Calculations on SnS2 [I4/m] with RPBE (remark: doubtful: it includes the strain energy of another functional's geometry) yield a formation enthalpy of -0.20 eV atom⁻¹. Experimentally, SnS2 (P-3m1) has a formation enthalpy of -153.6 kJ/mol, or -0.5307 eV/atom (298 K). With MACE-MPA-0 (machine-learned potential), we obtain for WGeSn [#12] a formation enthalpy of 0.27 eV atom⁻¹.